Calculated properties

Formula; Space group; Method; CBM effective mass [m₀]
Cd5ZnSe2Te4; P3m1; HSE06; 0.11